According to rev-vdW-DF2, the reaction Ir(hfac)(CO)2* → Ir(CO)2* + hfac* on Ir(111) precovered with 11.2 Al per nm² (1.61 nm² cell, hfac: hexafluoroacetylacetonate) (remark: this method missed its lab check on clean surfaces' barriers; the surface itself rearranges; it may split as it lands; the search may have missed a lower arrangement of the layer; the saddle is mainly another motion than the bond's breaking; further bonds break past the saddle) has a barrier height from the adsorbed reactant to the transition state of 0.19 eV.
At the LAK ΔSCF on r²SCAN geometries level, an O atom (of a hydroxyl; neighbours Ga at 1.90 Å (which has 5 O), Zn at 1.95 Å (4 O), In at 2.65 Å (6 O); H at 1.002 Å; 1.0 Å from the defect) at interstitial H (charge -1; as a hydroxyl; nearest metals Ga at 2.4 Å, Ga at 2.5 Å, Zn at 2.5 Å, In at 2.7 Å and In at 2.7 Å) in amorphous In-Ga-Zn-O (In:Ga:Zn = 3:2:1) (remark: a learned potential made the glass; it may ionize in a larger cell; metals trap two of the electrons, and in HSE06 such forms are almost never as stable as charge +1; without the cell's charged background, about 0.2 eV higher per unit of positive charge) shows an oxygen 1s core-level binding energy minus its mean value in the film without defects of 0.49 eV.